compound; case; functional; remark; NQCC C_Q for ¹⁷O [MHz]
amorphous phase of InGaZnO4 (270 K/ps quench); O atom (bonded to 3 Ga at 1.86 to 1.97 Å), no defects, quench #4; LAK on r2SCAN geometries; "such values missed their lab check; a learned potential made the glass"; 5.85